Simulation summary

DFT (LDA) predicts that a sheet of HfSSe (+1.6% uniaxial strain along a shortest lattice vector) has a length of lattice vector a of 3.677 Å, a b of 6.235 Å, a mean NN distance of 2.547 Å, a separation of the outermost nuclei along the surface normal of 3.169 Å, a d_min(Se–first shell) of 2.629 Å and a d_max from Se to its first coordination shell of 2.656 Å.
DFT-PBE predicts that Cu7In3 (space group C2, #5) (+2% uniaxial deformation along [010]) has a length of lattice vector a of 9.277 Å, a b of 4.895 Å, a c lattice constant of 7.278 Å, a D_calc of 8.679 g/cm3, a mean NN distance of 2.643 Å and a d_min(In–first shell) of 2.669 Å.
DFT-PBE predicts that NaCdHBr2 (space group Pmmm, #47) (external pressure of 5 GPa) has a length of lattice vector a of 3.609 Å, a b of 3.688 Å, a c lattice constant of 7.678 Å, a D_calc of 4.812 g/cm3, a mean NN distance of 2.476 Å and a ⟨dNN⟩ (Cd site, 2-fold coordination) of 1.805 Å.
DFT-PBEsol gives MnNi (space group Amm2, #38) (+1% uniaxial deformation along [010]) a length of lattice vector a of 4.006 Å, a b of 2.532 Å, a c lattice constant of 4.253 Å, a D_calc of 8.746 g/cm3, a mean NN distance of 2.463 Å and a d_min(Mn–first shell) of 2.463 Å.
DFT-PBE predicts that Ru3Rh2NiAl6 (space group Immm, #71) has a length of lattice vector a of 4.213 Å, a b of 5.972 Å, a c lattice constant of 12.65 Å, a D_calc of 7.616 g/cm3, a mean NN distance of 2.568 Å and a d_min(Rh–first shell) of 2.579 Å.
DFT-PBE predicts that Mn2PBr (space group Cm, #8) (+1% uniaxial deformation along [100]) has a length of lattice vector a of 6.862 Å, a b of 3.614 Å, a c lattice constant of 6.475 Å, a D_calc of 4.581 g/cm3, a mean NN distance of 2.404 Å and a d_min(P–first shell) of 2.336 Å.
DFT-PBE gives OsAgS3 (space group R3c, #161) (biaxially strained by -1% in the (0001) plane) a length of lattice vector a of 6.230 Å, a c lattice constant of 16.20 Å, a D_calc of 7.215 g/cm3, a mean NN distance of 2.342 Å, a d_min(Ag–first shell) of 2.500 Å and a d_max from Ag to its first coordination shell of 2.589 Å.
PBE+D3(BJ) gives CdHgBr2I2 (space group P-4m2) (-1% uniaxial strain along [110]) a length of lattice vector a of 4.307 Å, a c lattice constant of 11.86 Å, a D_calc of 5.484 g/cm3, a mean NN distance of 2.741 Å, a d_min(Cd–first shell) of 2.803 Å and a d_max from Cd to its first coordination shell of 2.803 Å.